Relaxed structures from a DFT study of the aqueous cleavage of the Si-O bond of Si-OH at a bridgehead of the cage Si(OSiH2O)3SiH (a cluster model of SiO2) by H3PO4; 3 further explicit waters

They can include metastable forms and fragments. Learned potentials proposed many of the starting structures.

The reactants' complex (17 H, 14 O, 1 P and 5 Si atoms, singlet), relaxed in B3LYP-D4 in a continuum of water:
37
pbc="F F F"
O 1.039 -2.037 -2.132
Si 1.12 -1.643 -0.537
O -0.324 -0.952 -0.108
Si -1.294 0.258 -0.652
O -2.104 0.929 0.561
O -2.345 -0.356 -1.724
Si -2.571 -1.515 -2.871
O -1.137 -1.78 -3.633
Si 0.465 -1.476 -3.556
O 0.697 0.141 -3.599
Si 0.287 1.59 -2.946
O -0.325 1.329 -1.431
O -0.608 -0.656 3.921
P 0.209 0.567 3.411
O -0.564 1.568 2.618
O 0.707 1.297 4.726
O 1.44 -0.037 2.666
O -1.559 -2.219 2.131
O 2.887 1.603 1.351
O 0.749 3.134 0.72
H 1.278 -2.87 0.257
H 2.211 -0.673 -0.344
H -1.587 1.182 1.376
H -3.005 -2.766 -2.223
H -3.55 -1.012 -3.848
H 1.153 -2.121 -4.67
H 1.494 2.418 -2.8
H -0.747 2.221 -3.786
H -0.981 -1.302 3.212
H 3.248 1.172 0.56
H 1.27 0.765 5.316
H -1.156 -1.899 1.298
H -1.259 -3.137 2.227
H 2.036 0.617 2.131
H 2.192 2.232 1.016
H 0.387 2.726 -0.086
H 0.249 2.7 1.447

The products' complex (17 H, 14 O, 1 P and 5 Si atoms, singlet), relaxed in B3LYP-D4 in a continuum of water:
37
pbc="F F F"
O -1.176 2.363 2.238
Si 0.338 1.979 1.697
O 0.155 1.348 0.187
Si -0.718 0.29 -0.668
O 3.146 1.123 0.635
O -1.316 -0.853 0.309
Si -2.44 -1.143 1.477
O -2.831 0.286 2.186
Si -2.734 1.913 2.047
O -3.228 2.33 0.547
Si -2.988 2.285 -1.076
O -1.922 1.071 -1.416
O 1.357 -2.544 -2.456
P 1.605 -1.173 -1.773
O 2.098 -1.234 -0.367
O 2.528 -0.431 -2.775
O 0.21 -0.404 -1.817
O 3.223 1.872 -1.961
O -0.028 -4.139 -1.039
O 1.064 -3.202 1.254
H 0.902 0.969 2.608
H 1.121 3.218 1.613
H 2.811 0.229 0.391
H -1.834 -2.032 2.483
H -3.644 -1.724 0.856
H -3.574 2.556 3.051
H -4.261 1.974 -1.745
H -2.411 3.568 -1.515
H 0.774 -3.21 -1.91
H 4.011 0.973 1.045
H 2.812 0.526 -2.482
H 2.527 2.528 -2.125
H 3.228 1.728 -0.976
H 0.255 -3.866 -0.125
H -0.972 -3.921 -1.095
H 1.442 -2.426 0.776
H 0.47 -2.828 1.922

An intermediate (17 H, 14 O, 1 P and 5 Si atoms, singlet), relaxed in B3LYP-D4 in a continuum of water:
37
pbc="F F F"
O -2.263 -1.847 -1.961
Si -2.064 -0.226 -2.13
O -0.845 0.266 -1.133
Si -0.48 0.159 0.485
O -1.682 1.681 0.825
O -1.542 -0.686 1.411
Si -1.816 -2.27 1.755
O -1.993 -3.118 0.356
Si -1.601 -3.152 -1.227
O 0.023 -3.068 -1.384
Si 1.237 -2.068 -0.87
O 0.664 -1.119 0.332
O 1.982 3.329 1.003
P 2.059 1.847 0.992
O 2.887 1.282 2.187
O 2.727 1.244 -0.294
O 0.623 1.228 1.113
O -0.607 3.981 0.211
O 2.323 -1.207 2.586
O 1.333 1.7 -2.438
H -1.65 0.088 -3.508
H -3.327 0.436 -1.749
H -2.613 1.611 0.561
H -0.692 -2.837 2.523
H -3.085 -2.344 2.499
H -2.108 -4.376 -1.841
H 2.32 -2.901 -0.317
H 1.691 -1.277 -2.029
H -0.595 4.183 -0.738
H 2.714 0.295 2.401
H 2.254 1.467 -1.166
H 1.672 -1.32 1.856
H 0.34 3.852 0.461
H -1.33 2.586 0.533
H 1.821 -1.354 3.403
H 1.132 2.642 -2.555
H 0.492 1.292 -2.155

A reactant or product on its own (9 H, 10 O, 1 P and 5 Si atoms, singlet), relaxed in B3LYP-D4 in a continuum of water:
25
pbc="F F F"
O 3.913 2.415 -0.629
P 3.317 0.965 -0.466
O 4.232 0.326 0.64
O 3.264 0.126 -1.671
O 1.904 1.201 0.199
Si 0.453 0.444 0.15
O -0.463 1.099 1.306
Si -1.938 0.981 2.035
O -2.841 -0.108 1.202
Si -2.873 -1.278 0.063
O -1.696 -2.361 0.394
Si -0.072 -2.603 0.472
O 0.672 -1.134 0.421
O -2.562 -0.598 -1.389
Si -1.56 0.405 -2.22
O -0.22 0.673 -1.301
H 4.295 0.801 1.489
H 3.46 2.99 -1.273
H -2.596 2.297 1.976
H -1.742 0.502 3.415
H -4.176 -1.936 0.047
H 0.256 -3.251 1.753
H 0.361 -3.392 -0.694
H -1.15 -0.256 -3.47
H -2.238 1.692 -2.451
